optB88-vdW run on ditungsten boride (W₂B) (I4/mcm) finished: D(E) averaged from about 0.4 eV below to about 0.4 eV above E_F = 0.555 states/eV per atom